Computed values

wurtzite Zn0.67Mg0.33O with Ce on 4.17% of the cation sites and compensating vacancies on 4.17% of the cation sites, stress-free, one quasi-random Zn28Mg16Ce2O48 cell / r2SCAN (remark: not checked against measurements) / longitudinal bulk acoustic wave velocity along the c axis, open circuit: 5.86 km s⁻¹
otherwise hydrogen-terminated Si(001)-2×1 surface, reaction F* + H* → HF(g) (recombinative desorption) at the two atoms of one dimer (Si-F and Ge-H), 2.36 nm² supercell / rev-vdW-DF2//r2SCAN+rVV10 (remark: r2SCAN+rVV10 missed its lab check on barriers) / E<sub>a</sub>: 2.29 eV / ΔE‡_rev (adsorbed products → TS): 0.06 eV / overall activation energy (maximum energy increase from any state to any later state, including desorption): 2.52 eV
atomic C on Cu(111) / r2SCAN+rVV10//rev-vdW-DF2 (remark: the same calculation in rev-vdW-DF2 missed its lab check) / formation energy (reference species: CH<sub>4</sub>(g), H<sub>2</sub>(g)): 3.93 eV
alpha-quartz SiO2 in P3221, C on Si's site next to a vacancy of O, charge +1, spin 1/2, about C1 symmetry, nucleus: C with 3 O at 1.27 to 1.28 Å, part of the defect, 3.67 Å from the atom with the most spin / HSE06 (remark: this charge is never the stable one) / A<sub>iso</sub>(¹³C): -0.58 MHz / dipolar ¹³C hyperfine coupling constant T (A∥ = a<sub>iso</sub> + 2T): 0.66 MHz / N↑ − N↓ in the atom's Voronoi cell: 0.022 electrons / p-projected spin magnetization within the atom's PAW sphere: -0.001 electrons